Calculations on C28H22Cl4N2Pt (space group P-1) with r2SCAN+rVV10 yield an average Bader volume of N of 16.9 Å^3, an average Bader volume of H of 6.8 Å^3, an average Bader volume of Pt of 13.5 Å^3, an average Bader volume of C of 11.1 Å^3 and an average Bader volume of Cl of 29.8 Å^3.

Calculations on LaAg3In2 (space group Cmmm) with DFT-r2SCAN yield an imaginary part of the dielectric constant due to interband transitions at 0.5 eV of 41, an imaginary part of the dielectric constant due to interband transitions at 0.75 eV of 37, an imaginary part of the dielectric constant due to interband transitions at 1 eV of 23, an imaginary part of the dielectric constant due to interband transitions at 1.25 eV of 23, an imaginary part of the dielectric constant due to interband transitions at 1.5 eV of 26 and an imaginary part of the dielectric constant due to interband transitions at 2 eV of 16.

With DFT-r2SCAN, we obtain for CaPtCd2 (space group Pnma) an avg. Bader charge (Ca) of 1.40 e, an avg. Bader charge (Pt) of -1.38 e and an avg. Bader charge (Cd) of -0.01 e.

With DFT-r2SCAN, we obtain for AuCr2S4 (space group Fd-3m) a bare intraband plasma frequency ħω_p of 2.25 eV, a position of the lowest plasmon resonance of 19.70 eV, a percentage of solar radiation absorbed by an opaque slab of 66 %, a visible light transmittance of a 10 nm film of 44 % and a mean imaginary part of the interband dielectric function from 800 to 2500 nm of 6.8.